{"compound": "InGaZnO₄ (amorphous)", "system": "O atom (bonded to 1 In and 2 Ga; 3.03 Å from the defect) at an O vacancy holding one H (charge +1; as H on metal; the missing O was bonded to 3 In and 1 Ga; nearest metals In at 1.9 Å, In at 2.1 Å, Ga at 2.4 Å, In at 2.4 Å and Ga at 3.3 Å)", "method": "HSE06 on r2SCAN geometries", "remark": "such values missed their lab check; a learned potential made the glass; includes a lasting rearrangement of the glass; the sign means little, as η is near 1", "C_Q (e²qQ/h) of ¹⁷O [MHz]": 4.69}